[r2SCAN] hexagonal La₁₀Si₈O₃ (space group P6/mmm): permittivity at 633 nm (ε1) = 4.5, permittivity at 633 nm (ε2) = 17
[r2SCAN] tetragonal intermetallic NbPt₁₂Zn₃ (space group P4/mmm): permittivity at 633 nm (ε1) = -4.9, permittivity at 633 nm (ε2) = 38